1. cyclo[CCHCHCHCH] adsorbed on Al/Ir-terminated IrAl(110): rev-vdW-DF2 shortest interfacial C–Ir bond, adsorbate C to surface Ir 2.10 Å, shortest interfacial C–Al bond, adsorbate C to surface Al 2.26 Å, longest C-C bond length in the adsorbate 1.49 Å, max. C-H bond length (adsorbate) 1.10 Å
2. transition state for the gas-phase ligand-exchange reaction SiH2I2 + SiH3N(CH3)2 → SiHI2N(CH3)2 + SiH4, on the singlet surface: ωB97X-D3(BJ) Si···H separation in the bond undergoing cleavage 1.77 Å, MBO(Si–H) for the breaking bond 0.41, Si···N separation in the bond undergoing cleavage 1.99 Å, MBO(Si–N) for the breaking bond 0.57, incipient Si–N bond distance 1.82 Å, Mayer bond order of the forming Si-N bond 0.84
3. amorphous InGaZnO4 with a low mass density of 4.75 g cm⁻³, O atom (bonded to 1 In, 1 Ga and 2 Zn; 3.39 Å from the defect) at an O vacancy holding two H (charge 0; as two H on metals; the missing O was bonded to 1 Ga and 2 Zn; nearest metals Ga at 1.8 Å, Zn at 2.0 Å, Zn at 2.8 Å, In at 2.9 Å and Ga at 3.7 Å): LAK on r2SCAN geometries (remark: such values missed their lab check; a learned potential made the glass) oxygen-17 quadrupolar coupling C_Q 2.65 MHz
4. polar orthorhombic (Pca2_1) HfO2, Al on 12.5% of cation sites, Si on 6.25% of cation sites, compensating O vacancies on 3.12% of O sites, zero stress, one Hf26Al4Si2O62 special quasirandom structure (SQS): HSE06 (remark: the polar phase is strongly distorted) orientationally averaged static dielectric constant, clamped cell 23.7, static k value along the long a-axis at fixed strain 18.5, low-frequency dielectric constant along [010], clamped cell 24.5, static dielectric tensor component ε_33 at fixed strain, with 3 along the polar axis c 28.1
5. BHF adsorbed on Mo(111): r2SCAN+rVV10//rev-vdW-DF2 (remark: the same calculation in rev-vdW-DF2 missed its lab check) E_form (ref. BH3(g), HF(g), H2(g)) -3.21 eV
6. decomposition of adsorbed SiH to H and Si adatoms over silicon-terminated PtSi(011) (lattice constants ordered b < a < c): r2SCAN+rVV10//rev-vdW-DF2 (remark: not checked against measurements) ΔE of reaction with adsorbates at infinite separation -0.53 eV
7. amorphous oxide of In and Ga in the atomic ratio 2:1, O atom (bonded to 4 In at 2.07 to 2.27 Å), defect-free quenched configuration #1: HSE06 on r2SCAN geometries (remark: such values missed their lab check; a learned potential made the glass) oxygen-17 quadrupolar coupling C_Q -1.40 MHz
8. reaction ZrCl4* + SiH3* → ZrCl3* + SiH3Cl* on Si-terminated ZrSi2(021) (axes c < a < b): rev-vdW-DF2 (remark: this method missed its lab check; the saddle has no imaginary mode on a rigid slab) E_a relative to separately adsorbed reactants 1.00 eV